Simulation summary

crystal  space group  system  functional  remark  result
CsO₆SbTe  Imma, No. 74  start: r²SCAN  GW (G0W0@r²SCAN)  -  computed bandgap 3.34 eV
InSSb  Pbam, No. 55  -  r²SCAN+rVV10  -  computed bandgap 1.01 eV
GeMnO₆Sn  P312, No. 149  -  r²SCAN+U  -  G 126 GPa; Young's modulus 319 GPa
Nb₃O₆Y  R32, No. 155  temperature: 300  Boltzmann equation in PET-MAD, on a structure that the potential relaxed and DFT didn't  -  MLIP-BTE ⟨κ_lat⟩ at room temperature 28.52 W/(m K); lattice thermal conductivity along the most conductive direction at room temperature from the Boltzmann transport equation with a machine-learned potential 33.58 W/(m K); phonon thermal conductivity κph in the direction where it is lowest, from the Boltzmann equation with an ML potential at room temperature 18.40 W/(m K); ratio of largest to smallest principal lattice thermal conductivity at room temperature from the phonon Boltzmann equation with a machine-learnt potential 1.82; directionally averaged lattice thermal conductivity κL of the isotopically pure crystal at room temperature from the phonon BTE with an ML potential 28.55 W/(m K); mean relative phonon linewidth at room temperature (BTE, machine-learning potential) 0.45 %
Cu2NiTiO4  P2/m  -  r²SCAN+U  -  G 53 GPa; Young's modulus 142 GPa
AgMgPo₃Y  R3m, No. 160  -  HSE06  -  computed bandgap 1.46 eV
Ti3C2Se  P-3m1  -  r2SCAN  -  ω_log (r2SCAN) 34.0 meV; λep⟨(ħω)²⟩ with the r²SCAN functional 513 meV²
beta′-MoO3  P21/c  -  HSE06  -  HSE06 BTE lattice thermal conductivity κL in the best-conducting direction at room temperature 7.51 W/(m K)
LiMo₂N₃  P6₃/mcm, No. 193  -  r2SCAN  -  computed bandgap 0.00 eV
VRuSi  P63/mmc  -  r2SCAN  -  highest Γ-point phonon frequency without LO–TO splitting 366 1/cm; bulk modulus under hydrostatic pressure 226 GPa
Ge₄Nd₄PbSnZn₁₂  Pmm2, No. 25  -  r2SCAN  -  density ρ 7.58 g/cm³; decomposition energy (negative if stable) 80 meV atom⁻¹; DOS at the Fermi level 0.27 per eV per atom
Ca₃Mo₂O₇  Cc, No. 9  -  Boltzmann equation in r²SCAN+U  without scattering by spins  ratio of κph along the most conductive direction to that along the least conductive (300 K, Boltzmann equation, r²SCAN+U) 1.30; minimum over directions of the lattice thermal conductivity κl at room temperature from Boltzmann transport using r2SCAN with a Hubbard U correction 4.29 W/(m K); average lattice thermal conductivity at room temperature (r2SCAN+U) 4.97 W/(m K)